Simulation summary

Calculations on V_O–N complex near the a-SiO2/a-InGaZnO4 interface, model 2 (1.3 Å from interface 2 on the amorphous InGaZnO4 side) with TASK (remark: one site in one model; a metastable level in HSE06; the glass itself may hold the carrier; the defect moves or rebonds away from this site; includes a wider rearrangement of the stack; the same calculation in HSE06 missed its lab check) yield a transition level above valence band of amorphous InGaZnO4 (+4/+3) of 0.36 eV.